1. Tb-Ir-Hg compound Tb₂Ir₂Hg (space group C2/c): DFT (PBEsol) (remark: 4f moments left out) net spin moment 0.00 μ_B/atom
2. Ni3Si2 (space group Cmcm), interstitial Be: r2SCAN meta-GGA Be binding energy (one added atom) -0.36 eV, volume change on inserting one Be atom 5.5 Å^3, M_tot(host cell + one Be atom) − M_tot(host cell) 0.00 μ_B
3. samarium manganese rhodium oxide Sm₂MnRhO₆ (space group P2₁/c): HSE06 (on a learned potential's structures, which DFT didn't relax again where its forces were small, with any size correction from that potential's own relaxations, and in HSE06's lattice) HSE06 diffusion barrier for interstitial copper along the most favourable path 1.009 eV
4. SmAuCd (space group P-62m), (0001) surface: r2SCAN meta-GGA surface energy σ 1.11 J/m^2
5. nickel silicide Ni₃Si₄ (space group C2/m), (20-1) surface: r2SCAN meta-GGA (remark: on (20−1), S next to Ni and Si, H to Si) r2SCAN final-state (FS) energy of H₂S split into neighbouring adsorbates -1.18 eV
6. neodymium indium telluride Nd₂InTe (space group R-3m), (10-11) surface: r²SCAN+rVV10 vacuum work function 3.07 eV
7. molybdenum boride Mo₃B (space group Cmcm), (010) surface: RPBE ΔE_H (RPBE) -0.953 eV, RPBE adsorption energy of CO -1.98 eV, DFT-RPBE adsorption energy of atomic hydrogen minus that of CO 1.02 eV
8. Ta-Pd compound Ta₂Pd (space group Fmmm): r²SCAN+rVV10 average volume per atom 16.6 Å³ per atom
9. Be2 Ge1 P4 Sn1 (space group I-4): r²SCAN with spin-orbit coupling ΔSO (r2SCAN+SOC) 0.096 eV, valence-band-edge spin splitting calculated with r²SCAN 0.000 meV, coefficient of the k-linear term in the valence-band-edge spin splitting calculated with r2SCAN 0.00 eV Å, Rashba contribution to the spin texture at the valence band edge (r2SCAN) 0.00 %, spin splitting at the bottom of the conduction band with the r2SCAN meta-GGA 0.000 meV
10. neodymium manganese oxide NdMnO₄ (space group P2₁/c): r2SCAN meta-GGA weighted surface energy γ̄ (Wulff shape) 0.67 J/m^2, Wulff area ratio A_{hkl}/A_total for the dominant form 46 %, flatness of the equilibrium crystal shape 1.09, elongation of the equilibrium crystal shape 1.48, ECS sphericity 0.862, nanoparticle formation energy (size 5 nm) -2.517 eV/atom
11. HfAu (space group P4/nmm): r2SCAN meta-GGA theoretical density 16.17 g cm⁻³, energy relative to competing phases -24 meV per atom, E_coh 5.48 eV/atom, D(EF) 0.47 per eV per atom
12. Ge2 Se1 Te1 (space group R-3m): HSE06 hybrid DFT theoretical min. direct gap 0.48 eV
13. barium lanthanum oxide BaLa₂O₄ (space group Fd-3m): r2SCAN meta-GGA energy of the self-trapped hole level above the valence band maximum 1.27 eV, EST (hole) 0.47 eV, depth of the self-trapped hole level on O 1.27 eV
14. orthorhombic CaMoO₃, bands: r2scan: constrained RPA (on r²SCAN's bands without spin) cRPA Hubbard U for the frontier d bands 3.0 eV, intra-atomic exchange parameter J_cRPA for the frontier d states 0.30 eV, U/W for the frontier d manifold in the constrained random-phase approximation 0.99, energy cost of moving an electron between two ions divided by the hopping broadening of its orbitals 0.96
15. As1 O2 Tl1 (space group Cc): r2SCAN meta-GGA enthalpy of formation -1.15 eV/atom
16. Ni3Zn22 (space group C2/m): r2SCAN meta-GGA average volume per atom 13.6 Å³ per atom
17. titanium nickel antimonide Ti₃Ni₄Sb₄ (space group I-42m), (102) surface: the study of adsorption in HSE06+D4 (starting from r²SCAN's structures) HSE06-D4 Ead of Cl -2.79 eV
18. Fe-Pt-Cu compound Fe₃Pt₄Cu (space group P4/mmm): r2SCAN meta-GGA incompressibility 216 GPa
19. indium gallium antimonide In₃GaSb₄ (space group I-42m), (102) surface: r²SCAN+rVV10 surface energy σ 0.58 J/m^2
20. lutetium magnesium selenide Lu₂MgSe₄ (space group Fd-3m): r²SCAN+rVV10 shear modulus G 22 GPa, E-modulus 60 GPa
21. Dy-Co-Cu compound Dy₃Co₃Cu (space group Cmcm), (010) surface, slab: large: r2SCAN meta-GGA H₂O adsorption energy (r2SCAN) -1.16 eV, NH₃ adsorption energy (r2SCAN) -1.10 eV, ΔEad(H₂O) − ΔEad(NH₃) from DFT with r²SCAN -0.063 eV
22. Cd1 Hg2 O6 S1 (space group P-1): r²SCAN+rVV10 incompressibility 70 GPa
23. zinc hafnium fluoride ZnHfF₆ (space group Fm-3m): PBE0 theoretical min. direct gap 9.88 eV, theoretical density 4.53 g cm⁻³, energy relative to competing phases -31 meV per atom
24. C18 Ga17 Nb36 P1 (space group P-6m2): r2SCAN meta-GGA theoretical density 7.65 g cm⁻³, energy relative to competing phases 12 meV per atom, E_coh 6.45 eV/atom, D(EF) 0.39 per eV per atom
25. B2 Ga2 H2 O18 P4 Rb2 (space group P1): DD-RSH-CAM with spin-orbit coupling theoretical E_gap 9.79 eV
26. Hf3TiC4 (space group Pm-3m), (100) surface: RPBE (remark: on the HfC side of (100), next to C and Hf, at a higher saddle than the lowest, with the bond at 1.29 Å) N₂ dissociation TS energy (RPBE) 2.29 eV
27. BaDy2O4 (space group Pnma): HSE06 hybrid DFT (remark: 4f levels left out) theoretical E_gap 4.75 eV
28. barium strontium hafnium oxide BaSr₃Hf₄O₁₂ (space group Pm): HSE06 hybrid DFT enthalpy of formation -3.45 eV/atom
29. wolframite-type zinc tungstate: a search for hops corrected in HSE06 (with a learned potential, which alone relaxed some or all structures) HSE06 diffusion barrier for interstitial hydrogen along the most favourable path 0.862 eV
30. Sc-Mn-Rh compound Sc₅MnRh₆ (space group Immm): r2SCAN meta-GGA highest magnetic moment on any atom 4.12 μ_B, μ_0M_s 0.28 T, Fermi-level spin polarization magnitude 19 %, energy advantage of parallel spin alignment over the best alternative arrangement 23 meV per magnetic atom
31. Ca2 S5 Sb2 (space group P2₁/c): r²SCAN+rVV10 enthalpy of formation -1.28 eV/atom
32. iron silicide Fe₄Si (space group I4/m): r2SCAN meta-GGA elongation of the equilibrium crystal shape 1.06, flatness of the equilibrium crystal shape 1, Wulff area ratio A_{hkl}/A_total for the dominant form 39 %, weighted surface energy γ̄ (Wulff shape) 2.18 J/m^2, nanoparticle formation energy (size 5 nm) 0.076 eV/atom, ECS sphericity 0.96